{"compound": "cubic Si (elemental silicon)", "space_group": "Fd-3m, cubic", "system": "interstitial Ni at the 90° Shockley partial, Burgers vector 1/6⟨112⟩, line along ⟨110⟩, glide plane (111), core structure: glide set, with the double-period reconstruction, one defect per 15.4 Å of line", "method": "r2SCAN meta-GGA", "nearest-neighbor distance of Ni at the dislocation core, charge state 0 [Å]": 2.22, "Löwdin atomic charge of Ni at the dislocation core (defect charge state 0) [e]": 0.51, "distance of the lowest-energy site from the dislocation core centre, charge state 0 [Å]": 3.6, "ΔV/V (Voronoi) of its most favorable site in the clean core (q = 0) [%]": 3.2}
{"compound": "nickel interstitial in amorphous CaMgSi2O6", "system": "charge state q = +3, lowest-energy site per supercell, averaged over supercells", "method": "r2SCAN meta-GGA", "remark": "this method missed its lab check; a learned potential made the glass; charge or spin leaves the guest in some cells", "separation of the nickel atom from its closest neighbor [Å]": 1.86}